| Crystal | Symmetry | Theory | Result |
|---|---|---|---|
| tricopper nitride (Cu₃N) | Pm3̄m, no. 221 | r2SCAN shifted to the HSE06 gap | refractive index n (λ → ∞) 3.18; ε_inf 10.1; n(589 nm) 4.30; optical absorption edge at 1 μm⁻¹ (direct transitions only) 1.66 eV; calculated absorption onset relative to the band gap 0.79 eV; optical absorption edge at 10 μm⁻¹ (direct transitions only) 1.79 eV |
| Ca3Pd2Sn7 | Cmmm | r²SCAN | dip position in the reflection spectrum 480 nm; reflectance at the dip 52 % |
| NbFeGe | P6̄2m, no. 189 | r²SCAN | plasma frequency ωp 1.80 eV; root mean square (RMS) electron velocity on the Fermi surface 1.84 ×10⁵ m/s; ρ0 × λ 30.4 ×10⁻¹⁶ Ω m²; ωp,min 1.49 eV; Drude plasma energy (maximum over directions) 2.29 eV; ρ × λ (best axis) 19.7 ×10⁻¹⁶ Ω m² |
| K4NdAc3S8 | R-3m | r2SCAN+rVV10 | electric field gradient Vzz at Ac 14.3 ×10²¹ V/m²; ηQ(Ac) 0.25 |
| HoVO4 | I41/amd | r²SCAN | splitting of the top two valence bands 0.07 eV |
| Sr5Zn2Ga5 | C2/m | r²SCAN | per-atom electron population of the occupied Zn(3d) states 10; normalized first moment of the occupied Zn 3d projected density of states about EF -7.27 eV; per-atom electron population of the occupied Ga(4s) states 1.6; normalized first moment of the occupied Ga 4s projected density of states about EF -5.78 eV; per-atom electron population of the occupied Ga(4p) states 2.9; normalized first moment of the occupied Ga 4p projected density of states about EF -1.31 eV |
| Ni₂RhGe | Fmmm, no. 69 | r²SCAN | L* (CIELAB colour) 83; a* -1; colour coordinate b* 3; CIE 1976 a,b chroma 3 |
| SrIrAl9 | P63/mmc | r²SCAN | dNN(Ir–Al) 2.53 angstrom; dNN(Sr–Al) 3.37 angstrom |
| Sc6Sn2B | Fm-3m | r²SCAN | average volume per atom 21.4 Å3/atom |
| Cs₃Sb₂Br₃Cl₆ | P3̄m1, no. 164 | r2SCAN+rVV10 | occupied Br 4p band center relative to the valence band maximum -2.48 eV; per-atom electron population of the occupied Cl(3p) states 5.5; occupied Cl 3p band center relative to the valence band maximum -3.06 eV |
| Ca₂CoWO₆ | C2/m, no. 12 | r2SCAN+U | antiferromagnetic ordering temperature 23 K; mean-field estimate of the ordering temperature 29 K; paramagnetic Curie–Weiss temperature -36 K; magnon bandwidth 5.6 meV; largest spin-wave velocity 3.9 km/s; lowest spin-wave speed c_min 3.1 km/s |
| BaCaVF7 | P21/c | r2SCAN+U shifted to the HSE06 gap | optical absorption edge at 1 μm⁻¹ (direct transitions only) 6.53 eV; calculated absorption onset relative to the band gap 2.83 eV; optical absorption edge at 10 μm⁻¹ (direct transitions only) 7.89 eV; optical absorption coefficient for vertical transitions at a wavelength of 589 nm 0.00 per μm; ideal solar cell efficiency η (thickness L = 0.5 μm, direct absorption) 0.1 % |